wurtzite AlN (P63mc), O on N's site next to Zr on Al's site, charge -1, spin 1/2, about Cs symmetry, nucleus: N with 4 Al at 1.89 to 1.92 Å, 3.51 Å from the atom with the most spin, mean of 2 alike / HSE / smallest-magnitude principal value of the ¹⁴N hyperfine tensor: 8.16 MHz / principal component of A(¹⁴N) with the second-largest magnitude: 8.21 MHz / largest-magnitude principal value of the ¹⁴N hyperfine tensor: 10.3 MHz / core-polarization contribution to the ¹⁴N isotropic hyperfine coupling constant: -0.46 MHz
wurtzite GaN, nitrogen–scandium defect pair ($\mathrm{N_{i}}$–$\mathrm{Sc_{Ga}}$), charge +1, spin 1, about Cs symmetry, nucleus: N with 1 N at 1.26 Å, 1 Ga at 1.93 Å and 1 Sc at 2.12 Å, part of the defect and with the most spin / HSE / smallest-magnitude principal value of the ¹⁴N hyperfine tensor: -12.2 MHz / principal component of A(¹⁴N) with the second-largest magnitude: 13.0 MHz / largest-magnitude principal value of the ¹⁴N hyperfine tensor: 34.3 MHz / core-polarization contribution to the ¹⁴N isotropic hyperfine coupling constant: -23.0 MHz